Computed values

HSE06+D3(BJ) gives ordered CuCl0.25I0.75 (space group Cm) (external pressure of 0.5 GPa) a calculated band gap of 2.31 eV.
HSE06@PBE gives tetragonal hafnium oxide (under biaxial strain of +1.5% in the (001) plane) a calculated band gap of 6.32 eV. In the lab, unstrained HfO2 (amorphous) shows a band gap of 5.7 eV (electron energy loss spectroscopy).
HSE06@PBE predicts that SnSi2O6 (space group C222) (-2.4% uniaxial strain parallel to [010]) has a calculated band gap of 5.17 eV.
revTPSS predicts that Hf3Nb4C3N4 (space group Cm) (+1% uniaxial strain parallel to [010]) has a calculated band gap of 0.00 eV.